Calculated properties

Task: estimate the DFT-r2SCAN result for a neutral V vacancy in Ta2VO6 in C2/m (36-atom cell).
Answer: maximum site-projected spin moment 2.263 Bohr magnetons

Q: What does DFT-PBEsol give for a (0001) film of AsTe2 (film thickness ~11 Å)?
A: The density of states N(E) averaged over approximately EF ± 0.2 eV is 1.125 states/eV per atom.

Task: estimate the r²SCAN+D3(BJ) result for a neutral S vacancy defect (next to 2 Ti and 1 W) in W2TiMoS8 in Pmm2 (supercell of 24 atoms).
Answer: average outward displacement of the defect's nearest neighbors 0.198 Å and displacement d_max of the most displaced host atom 0.434 Å

Q: What does DFT-r2SCAN give for the (11-20) surface of Co4Pd in R-3m (8.9 Å film)?
A: The mean distance to the closest neighbouring atom is 2.392 Å, the slab thickness d between the centres of the outermost atoms is 8.269 Å and the shortest interatomic distance is 2.298 Å.

Task: estimate the DFT-PBEsol result for a neutral Ca-on-Ni antisite (site 2 of 4) in Ca3YNi8 in Cm (36-atom cell, from the pure elements).
Answer: E_form 2.3 eV

Task: estimate the DFT-HSE06 result for Sc4IrBi2 in I4/mcm.
Answer: theoretical band-gap energy 0.0 eV

Task: estimate the BEEF-vdW result for ZrTi5Co4Si6 in Amm2.
Answer: theoretical band-gap energy 0.0 eV

Task: estimate the DFT-r2SCAN result for a neutral Ga vacancy defect (next to 1 In, 2 Se and 1 Te) in a sheet of In2GaTeSe2 (supercell of 36 atoms).
Answer: vertical height h between the lowest and highest atoms 5.600 Å, average outward displacement of the defect's nearest neighbors -0.184 Å and displacement d_max of the most displaced host atom 1.279 Å

Q: What does DFT (LDA) give for a Co substitutional on Ni (next to 1 Ti and 7 Zn) in TiNi3Zn2 in P-3m1 (x_Co = 4.17%)?
A: The density of states N(E) averaged over approximately EF ± 0.4 eV is 0.702 states/eV per atom.

Task: estimate the DFT-PBEsol result for the GaSn2Sb (110) surface in I-42d (11.2 Å thick).
Answer: theoretical band-gap energy 0.0 eV

Q: What does DFT-PBEsol give for O substituting for N (site 4 of 4) in In5GaN6 in R3 (1 in 12)?
A: The ΔE_sub is -2.2 eV.

Q: What does DFT-PBEsol give for a vanadium substitutional on Pd (site 1 of 2) in D022 TaPd3 (1 in every 27 substituted)?
A: The ΔE_sub is 1.3 eV.

Q: What does DFT-PBEsol give for Sn6AsTe3S2 in C2/m?
A: The lowest optical-branch frequency at the BZ center (negative for an imaginary mode) is 37.90 cm^-1.

Task: estimate the DFT-r2SCAN result for the SrO2 (100) surface in Immm (14.7 Å thick).
Answer: IP 3.4 eV

Q: What does DFT-r2SCAN give for a (0001) film of ScZr3In3 (around 12 Å in thickness, indices relative to the ordered structure's axes, outermost In exchanged for Cd)?
A: The density of states N(E) averaged over approximately EF ± 0.2 eV is 0.946 states/eV per atom.

Task: estimate the DFT-HSE06 result for a neutral In vacancy defect in BaMg2AgIn in I4mm (pure-element reservoirs, 45-atom supercell) (remark: doubtful: it includes the strain energy of another functional's geometry).
Answer: E_form 0.7 eV

Task: estimate the SevenNet-l3i5+D3(BJ) (machine-learned potential) result for Zr4SO3H4Br4 in R3m.
Answer: atomic volume 17 Å3/atom

Q: What does PET-OMat-S (machine-learned potential) give for V3Sn5Ge in C2?
A: The atomic volume is 19 Å3/atom.

Q: What does DFT-PBEsol give for the Mn2Ni4Zn3 (110) surface in C2/m (9.9 Å thick)?
A: The workfunction is 4.3 eV.

Q: What does rev-vdW-DF2 give for BiTeCl in P6_3mc?
A: The atomic volume is 33 Å3/atom.

Q: What does PET-OMAD-S (machine-learned potential) give for a neutral La vacancy defect (site 2 of 2) in La3TiPd12 in P4/mmm (pure-element reservoirs, 32-atom supercell)?
A: The E_form is 4.5 eV.

Task: estimate the DFT-PBEsol result for a neutral Al vacancy defect in Ru3NiAl4 in I4/mmm (supercell of 32 atoms).
Answer: density of states N(E) averaged over approximately EF ± 0.4 eV 0.629 states/eV per atom

Q: What does DFT-PBEsol give for the NiAl2 (100) surface in C2/m (12.8 Å thick)?
A: The workfunction is 4.5 eV.

Q: What does DFT-PBEsol give for MnRuCoSi in F-43m (remark: without LO-TO splitting)?
A: The top zone-centre optical mode is 309 cm^-1.